First-principles data

DFT (r2SCAN) run on amorphous In-Ga-Zn oxide (In:Ga:Zn = 3:2:1), Ga atom (bonded to 4 O; 2.39 Å from the defect) at interstitial H (charge +1; as a hydroxyl; nearest metals Ga at 2.4 Å, Zn at 2.5 Å, Ga at 2.8 Å, Zn at 2.9 Å and Ga at 3.1 Å) (remark: such values missed their lab check; a learned potential made the glass) finished: quadrupole coupling C_Q of ⁷¹Ga = -15.7 MHz, field-gradient asymmetry η = 0.89
HSE06 on r²SCAN geometries run on amorphous Ga-Zn oxide (Ga:Zn = 1:1), Ga atom (bonded to 4 O at 1.81 to 1.91 Å), defect-free, quenched sample 4 (remark: such values missed their lab check; a learned potential made the glass) finished: quadrupole coupling C_Q of ⁷¹Ga = 19.5 MHz
DFT (r2SCAN) run on amorphous Ga₂O₃ (a-Ga₂O₃), Ga atom (bonded to 4 O; 3.34 Å from the defect) at interstitial H (charge +1; as a hydroxyl; nearest metals Ga at 2.4 Å, Ga at 2.4 Å, Ga at 2.8 Å, Ga at 3.0 Å and Ga at 3.3 Å) (remark: such values missed their lab check; a learned potential made the glass) finished: quadrupole coupling C_Q of ⁷¹Ga = 10.4 MHz, field-gradient asymmetry η = 0.36
DFT (r2SCAN) run on amorphous oxide with a metal composition of In:Ga:Zn = 2:3:1, Ga atom (bonded to 4 O at 1.83 to 1.88 Å) (the higher in coupling of 2 such), defect-free, quenched sample 8 (remark: such values missed their lab check; a learned potential made the glass) finished: quadrupole coupling C_Q of ⁷¹Ga = 20.5 MHz, field-gradient asymmetry η = 0.73
HSE06 on r²SCAN geometries run on In-Ga-O in the amorphous phase (In:Ga at. ratio 1:5), Ga atom (bonded to 4 O; 3.30 Å from the defect) at interstitial H (charge -1; as H on metal; nearest metals Ga at 1.6 Å, Ga at 2.3 Å, Ga at 2.4 Å, Ga at 2.9 Å and In at 3.2 Å) (remark: such values missed their lab check; a learned potential made the glass; usually not the lowest form at this charge) finished: quadrupole coupling C_Q of ⁷¹Ga = 15.7 MHz
HSE06 on r²SCAN geometries run on amorphous Ga-Zn oxide (Ga:Zn = 5:1), Ga atom (bonded to 4 O; 3.01 Å from the defect) at interstitial H (charge -1; as a hydroxyl; nearest metals Ga at 2.4 Å, Ga at 2.5 Å, Ga at 2.9 Å, Ga at 3.0 Å and Ga at 3.2 Å) (remark: such values missed their lab check; a learned potential made the glass; metals trap two of the electrons; includes a lasting rearrangement of the glass; the sign means little, as η is near 1) finished: quadrupole coupling C_Q of ⁷¹Ga = 3.6 MHz
LAK on r²SCAN geometries run on In-Ga-O in the amorphous phase (In:Ga at. ratio 3:1), Ga atom (bonded to 4 O; 2.79 Å from the defect) at interstitial H (charge -1; as H on metal; nearest metals In at 1.8 Å, In at 1.9 Å, Ga at 2.8 Å, In at 3.1 Å and In at 3.4 Å) (remark: such values missed their lab check; a learned potential made the glass; usually not the lowest form at this charge) finished: quadrupole coupling C_Q of ⁷¹Ga = 18.7 MHz
DFT (r2SCAN) run on Ga-Zn-O in the amorphous phase (Ga:Zn at. ratio 2:1), Ga atom (bonded to 4 O; 2.13 Å from the defect) at an O vacancy (charge +2; the missing O was bonded to 2 Ga and 1 Zn; nearest metals Zn at 1.8 Å, Ga at 2.1 Å, Ga at 2.6 Å, Zn at 3.0 Å and Ga at 3.3 Å) (remark: such values missed their lab check; a learned potential made the glass) finished: quadrupole coupling C_Q of ⁷¹Ga = 17.6 MHz, field-gradient asymmetry η = 0.60
DFT (r2SCAN) run on amorphous In-Ga oxide (In:Ga = 2:1), Ga atom (bonded to 4 O at 1.81 to 1.83 Å), defect-free, quenched sample 3 (remark: such values missed their lab check; a learned potential made the glass) finished: quadrupole coupling C_Q of ⁷¹Ga = 17.8 MHz, field-gradient asymmetry η = 0.72
HSE06 on r²SCAN geometries run on Ga-Zn-O in the amorphous phase (Ga:Zn at. ratio 1:5), Ga atom (bonded to 4 O at 1.80 to 1.89 Å) (the higher in coupling of 2 such), defect-free, quenched sample 3 (remark: such values missed their lab check; a learned potential made the glass) finished: quadrupole coupling C_Q of ⁷¹Ga = 11.4 MHz
HSE06 on r²SCAN geometries run on amorphous oxide with a metal composition of In:Ga:Zn = 1:3:2, Ga atom (bonded to 4 O; 3.65 Å from the defect) at an O vacancy (charge 0; the missing O was bonded to 2 In and 2 Zn; nearest metals Zn at 1.4 Å, In at 1.8 Å, Zn at 2.3 Å, In at 3.1 Å and Zn at 3.2 Å) (remark: such values missed their lab check; a learned potential made the glass) finished: quadrupole coupling C_Q of ⁷¹Ga = -12.0 MHz
DFT (r2SCAN) run on Ga-Zn-O in the amorphous phase (Ga:Zn at. ratio 1:2), Ga atom (bonded to 4 O; 3.94 Å from the defect) at interstitial H (charge +1; as a hydroxyl; nearest metals Zn at 2.3 Å, Zn at 2.4 Å, Ga at 2.5 Å, Zn at 2.5 Å and Zn at 2.5 Å) (remark: such values missed their lab check; a learned potential made the glass; the sign means little, as η is near 1) finished: quadrupole coupling C_Q of ⁷¹Ga = -7.3 MHz, field-gradient asymmetry η = 0.98
LAK on r²SCAN geometries run on amorphous In-Ga oxide (In:Ga = 1:2), Ga atom (bonded to 5 O; to 6 O without the defect; 1.83 Å from the defect) at an O vacancy (charge +2; the missing O was bonded to 3 Ga; nearest metals Ga at 1.8 Å, Ga at 2.1 Å, Ga at 2.8 Å, In at 3.1 Å and Ga at 3.5 Å) (remark: such values missed their lab check; a learned potential made the glass) finished: quadrupole coupling C_Q of ⁷¹Ga = -16.4 MHz
DFT (r2SCAN) run on In-Ga-O in the amorphous phase (In:Ga at. ratio 1:1), Ga atom (neighbours O at 1.82, 1.89 and 1.93 Å; H at 1.56 Å; nearest metal Ga at 2.88 Å; 1.56 Å from the defect) at an O vacancy with one H 3.0 Å away (charge +1; as H on metal; the missing O was bonded to 2 In and 2 Ga; the metals nearest to the vacant site are In at 2.2 Å, Ga at 2.4 Å, Ga at 2.4 Å, In at 2.8 Å and Ga at 3.4 Å) (remark: such values missed their lab check; a learned potential made the glass) finished: quadrupole coupling C_Q of ⁷¹Ga = 26.1 MHz, field-gradient asymmetry η = 0.86
LAK on r²SCAN geometries run on InGaZnO₄ in a low-density amorphous state at 5.24 g/cm³, Ga atom (bonded to 5 O; 3.59 Å from the defect) at an O vacancy (charge +2; the missing O was bonded to 1 In, 1 Ga and 1 Zn; nearest metals Ga at 2.4 Å, In at 2.5 Å, Zn at 2.6 Å, Ga at 2.8 Å and Zn at 3.3 Å) (remark: such values missed their lab check; a learned potential made the glass) finished: quadrupole coupling C_Q of ⁷¹Ga = -18.7 MHz
DFT (r2SCAN) run on amorphous oxide with a metal composition of In:Ga:Zn = 1:2:1, Ga atom (bonded to 5 O at 1.92 to 2.04 Å), defect-free, quenched sample 8 (remark: such values missed their lab check; a learned potential made the glass) finished: quadrupole coupling C_Q of ⁷¹Ga = 20.3 MHz, field-gradient asymmetry η = 0.15
DFT (r2SCAN) run on amorphous In-Ga-Zn oxide (In:Ga:Zn = 1:4:1), Ga atom (bonded to 4 O; 3.24 Å from the defect) at an O vacancy holding two H (charge +2; as one H on metal and a hydroxyl; the missing O was bonded to 3 Ga and 1 Zn; nearest metals Ga at 1.8 Å, Ga at 2.0 Å, Ga at 2.4 Å, Zn at 2.7 Å and Ga at 3.5 Å) (remark: such values missed their lab check; a learned potential made the glass) finished: quadrupole coupling C_Q of ⁷¹Ga = 9.0 MHz, field-gradient asymmetry η = 0.76
HSE06 on r²SCAN geometries run on amorphous oxide with a metal composition of In:Ga:Zn = 2:1:1, Ga atom (bonded to 4 O; 3.63 Å from the defect) at an O vacancy with one H 2.3 Å away (charge -1; as H on metal; the missing O was bonded to 1 In, 1 Ga and 1 Zn; the metals nearest to the vacant site are Ga at 1.6 Å, In at 1.8 Å, Zn at 2.6 Å, Zn at 2.9 Å and Ga at 3.4 Å) (remark: such values missed their lab check; a learned potential made the glass; metals trap two of the electrons, and in HSE06 such forms are almost never as stable as charge +1) finished: quadrupole coupling C_Q of ⁷¹Ga = -11.0 MHz
LAK on r²SCAN geometries run on amorphous oxide with a metal composition of In:Ga:Zn = 2:1:3, Ga atom (bonded to 4 O; 3.93 Å from the defect) at an O vacancy (charge 0; the missing O was bonded to 2 In, 1 Ga and 1 Zn; nearest metals In at 1.7 Å, Zn at 1.9 Å, Ga at 2.1 Å, In at 2.7 Å and Zn at 3.7 Å) (remark: such values missed their lab check; a learned potential made the glass; the sign means little, as η is near 1) finished: quadrupole coupling C_Q of ⁷¹Ga = -13.3 MHz
DFT (r2SCAN) run on amorphous oxide with a metal composition of In:Ga:Zn = 3:1:1, Ga atom (bonded to 4 O; 2.38 Å from the defect) at interstitial H (charge -1; as a hydroxyl; nearest metals Ga at 2.4 Å, Ga at 2.4 Å, In at 3.0 Å, In at 3.0 Å and Zn at 3.3 Å) (remark: such values missed their lab check; a learned potential made the glass; metals trap two of the electrons, and in HSE06 such forms are almost never as stable as charge +1; includes a lasting rearrangement of the glass) finished: quadrupole coupling C_Q of ⁷¹Ga = -20.7 MHz, field-gradient asymmetry η = 0.67